DFT results

HSE06 hybrid DFT run on Bi2OSe2 (Ibam) finished: theoretical least direct gap = 1.71 eV, theoretical band gap with spin-orbit coupling = 1.15 eV, theoretical least direct gap with spin-orbit coupling = 1.20 eV
r2SCAN meta-GGA run on CaLaF5 (C2/c) finished: density = 4.60 g/cm³
r²SCAN+rVV10 run on CoSBr (Pmmn, orthorhombic) finished: electron mass (along b) = 0.27 m_e, electron mass (along a) = 3.1 m_e, electron mass (along c) = 4.4 m_e
r²SCAN+rVV10 run on GaLaSb2 (P6/mmm, hexagonal) finished: wavelength (dip in reflectance) = 460 nm, reflectance (dip in reflectance) = 44 %